Task: estimate the ωB97X-D3(BJ) result for the Zr(NH2)2Cl2···NH3 precursor complex on the gas-phase protolysis pathway to Zr(NH2)3Cl + HCl (multiplicity = 1).
Answer: Zr-Cl internuclear distance for the bond broken in going from reactants to products 2.40 Å, Mayer bond order for the zirconium–chlorine bond that undergoes cleavage in the reaction 0.94, H-N internuclear distance for the bond broken in going from reactants to products 1.02 Å, Mayer bond order for the hydrogen–nitrogen bond that undergoes cleavage in the reaction 0.97, separation of the zirconium and nitrogen atoms between which the reaction forms a bond 2.47 Å and Zr-N Mayer bond order (bond formed by the reaction) 0.29